At the MACE-MPA-0 (machine-learned potential) level, monoclinic Ge2COS [Cc, no. 9] ((001) biaxial strain, ε = +1.5%) shows a volume of 18 Å3/atom.
At the DFT-PBEsol level, tetragonal TlPbI2Br [P4/mmm, no. 123] shows a volume of 45 Å3/atom.
According to rev-vdW-DF2, tetragonal PbSnS2 [P4mm, no. 99] has a volume of 25 Å3/atom.
At the PET-MAD-S 1.6 (machine-learned potential) level, tetragonal Sr2TiZrO6 [P4/mmm, no. 123] shows a volume of 13 Å3/atom.
At the EAM (force field) level, monoclinic ordered W0.875Mo0.125 [C2/m, no. 12] shows a volume of 16 Å3/atom.
According to PET-OMat-S (machine-learned potential), Al6As5Sb [Cm] has a volume of 25 Å3/atom.
At the SevenNet-0 (machine-learned potential) level, Ba3SrZr2Pb2O12 [I4mm] shows a volume of 16 Å3/atom.
At the PBE+D3 level, monoclinic KNaH2O2 [Pm, no. 6] shows a volume of 13 Å3/atom.